Calculated properties

Calculations on interstitial Ir in TaC (Fm-3m) with optB86b-vdW on r2SCAN geometries (remark: not checked against measurements; it pushes an atom of C off its site) yield a heat of solution of Ir from bulk iridium of 9.08 eV.
With r²SCAN, we obtain for a K atom occupying a W lattice site in tungsten carbide (P-6m2) (rich limits from the elemental reference phases or the onset of spontaneous vacancy formation, neglecting secondary compound phases) (remark: not checked against measurements; may not be converged with the cell's size) a dissolution energy of K from bulk K (W-rich) of 11.17 eV and a dissolution energy of K from bulk K (C-rich) of 10.70 eV.
With r2SCAN+rVV10 on rescaled r2SCAN geometries, we obtain for one Cl atom captured by the Mo monovacancy in dimolybdenum carbide (Pbcn) (Cl in V_Mo (3 Mo, 4 C nearby), displaced host C, solution energy with vacancy formation, μ_Cl from Cl2(g), μ_Mo = elemental Mo) (remark: not checked against measurements) an E_sol (no ZPE) of 3.27 eV and a zero-point-corrected dissolution energy (zero-point term from r²SCAN) of 3.31 eV.
With r2SCAN+rVV10 on r2SCAN geometries, we obtain for the Rh interstitial defect in hydrogenated a-C with 36 at.% H (charge state q = 0, lowest-energy site per supercell, averaged over supercells) (remark: not checked against measurements; the glass is a bond-switching model; the glass settled further in some cells) an insertion energy relative to bulk Rh of 1.45 eV and an E_sol (ref. free Rh atom) of -4.34 eV.
With r²SCAN, we obtain for an added Mg atom in a-La2Si2O7 (charge state q = 0, lowest-energy site per supercell, averaged over supercells) (remark: not checked against measurements; a learned potential made the glass; the glass settled further in some cells) an insertion energy relative to bulk Mg of -0.59 eV and an E_sol (ref. free Mg atom) of -2.30 eV.
Calculations on a La atom occupying a W lattice site in tungsten mononitride (Pm-3m) (rich limits from the elemental reference phases or the onset of spontaneous vacancy formation, neglecting secondary compound phases) with RPBE on r2SCAN geometries (remark: not checked against measurements) yield a dissolution energy of La from bulk La (W-rich) of 3.85 eV and a dissolution energy of La from bulk La (N-rich) of 3.38 eV.
With r2SCAN+rVV10 on r2SCAN geometries, we obtain for an interstitial Fe solute atom in hydrogen-containing amorphous silicon nitride (SiN:H, 20% H) (q = +3, EF = Eg/2 above the VBM, average of the lowest-energy sites of all cells) (remark: not checked against measurements; the glass is a bond-switching model; the guest binds to a flaw of the glass in some cells) an insertion energy relative to bulk Fe of 5.55 eV and an E_sol (ref. free Fe atom) of 0.66 eV.
With r²SCAN, we obtain for one He atom captured by the Ni monovacancy in trinickel aluminide (Pm-3m) (4 Al and 8 Ni around He, counting the energy to form the vacancy, He dissolved from its own gas, removed Ni placed in a pure Ni reservoir) (remark: not checked against measurements; run without spin, though r2SCAN would give the crystal moments) an E_sol (no ZPE) of 3.75 eV and a ZPE-corrected solution energy of 3.83 eV.
With r²SCAN, we obtain for a Cr atom occupying a Zr lattice site in zirconium diboride (P6/mmm) (remark: not checked against measurements; may not be converged with the cell's size) a solution energy of Cr relative to bulk Cr and bulk Zr of 3.39 eV.
Calculations on an interstitial Ta solute atom in hydrogen-containing amorphous silicon nitride (SiN:H, 20% H) (q = +4, EF = Eg/2 above the VBM, average of the lowest-energy sites of all cells) with r2SCAN+rVV10 on r2SCAN geometries (remark: not checked against measurements; the glass is a bond-switching model; the guest binds to a flaw of the glass in some cells) yield an insertion energy relative to bulk Ta of 6.24 eV and an E_sol (ref. free Ta atom) of -2.07 eV.
With r²SCAN, we obtain for an added Ni atom in a-TiO2 (q = +3, EF = Eg/2 above the VBM, average of the lowest-energy sites of all cells) (remark: not checked against measurements; a learned potential made the glass) an insertion energy relative to bulk Ni of -0.99 eV and an E_sol (ref. free Ni atom) of -5.58 eV.
With r²SCAN, we obtain for an interstitial Rh atom in normal-density a-SiO2 generated by bond switching (q = +2, EF = Eg/2 above the VBM, average of the lowest-energy sites of all cells) (remark: not checked against measurements; the glass is a bond-switching model) an insertion energy relative to bulk Rh of 6.06 eV and an E_sol (ref. free Rh atom) of 0.65 eV.
With RPBE on r2SCAN geometries, we obtain for a Hf atom occupying a Si lattice site in dinickel silicide (Pnma) (rich limits from the elemental reference phases or the onset of spontaneous vacancy formation, neglecting secondary compound phases) (remark: not checked against measurements) a dissolution energy of Hf from bulk Hf (Ni-rich) of -0.60 eV and a dissolution energy of Hf from bulk Hf (Si-rich) of 0.94 eV.
With PBEsol on r2SCAN geometries, we obtain for Os on V's site in V2N (P-31m) (remark: not checked against measurements) a solution energy of Os relative to bulk Os and bulk V of 2.46 eV.
With PBEsol on r2SCAN geometries, we obtain for one Ti interstitial in organosilicate glass (SiCOH) with one CH3 per Si (q = +2, EF = Eg/2 above the VBM, average of the lowest-energy sites of all cells) (remark: not checked against measurements; the glass is a bond-switching model) an insertion energy relative to bulk Ti of 3.06 eV and an E_sol (ref. free Ti atom) of -2.76 eV.
With optB86b-vdW on r2SCAN geometries, we obtain for interstitial In in Ti2CN (I41/amd) (an ordered alloy) (remark: not checked against measurements; it pushes an atom of N off its site) a heat of solution of In from bulk indium of 12.30 eV.